Crystal & Space group & System & Method & Result \\
\hline
AlPSe4 & I-4 & - & PBEsol & lowest optical phonon at the zone centre (negative if imaginary) 55.18 cm⁻¹; mean lattice thermal conductivity at 300 K 2.133 W/(m K); lattice thermal conductivity across the c axis at 300 K 1.936 W/(m K); lattice thermal conductivity along the c axis at 300 K 2.527 W/(m K); mean lattice thermal conductivity at 300 K with a single isotope of each element 2.166 W/(m K); mean electronic relative permittivity 7.307 \\
Heusler Pd$_{2}$LiGe & - & -3% [001] uniaxial strain & PBEsol & lowest optical phonon at the zone centre (negative if imaginary) 120.1 cm⁻¹ \\